Calculated properties

Crystal  Space group  Case  Method  Result
Na2NpSnSe4  P2/m  -  r2SCAN+rVV10  energy above the ground-state hull 21 meV per atom
Co₂Rh₄GaAl  P4/mmm  -  r2SCAN  V_zz(Rh) 0.57 ×10²¹ V/m²; EFG asymmetry parameter η at the Rh site 0.11; V_zz(Ga) 0.08 ×10²¹ V/m²; EFG asymmetry parameter η at the Ga site 0.00; absolute value of eQV_zz/h at the gallium nucleus 0.320 MHz; highest nuclear quadrupole resonance frequency of gallium 0.160 MHz
V4CNS2  P-3m1  -  r2SCAN + spin-orbit coupling  magnetocrystalline anisotropy constant 0.045 MJ/m³; E_MCA 0.013 meV per magnetic atom
Nb₂PdS₆  C2/m  p-type transport  HSE06 + spin-orbit coupling  Seebeck coefficient (1e+18 cm⁻³ doping, 900 K) 1 μV/K
Y₄Cu₃Al  Pmm2  -  r2SCAN  (ρλ)_max (worst transport axis) 46.8 ×10⁻¹⁶ Ω m²; transport spin polarization -15 %
BaBSe3  C2/m  -  r2SCAN+rVV10  visible transmittance T_vis at a film thickness of 10 nm 84 %
V₃As₂  P4/m  -  r2SCAN + spin-orbit coupling  magnetocrystalline anisotropy constant -0.020 MJ/m³; E_MCA -0.0032 meV per magnetic atom
Gd3Os  Pnma  189Os Mössbauer spectrum  r2SCAN  Os Mössbauer quadrupole coupling constant e²qQ 9.89 mm/s; V_zz(Os) 13.9 ×10²¹ V/m²; EFG asymmetry parameter η at the Os site 0.13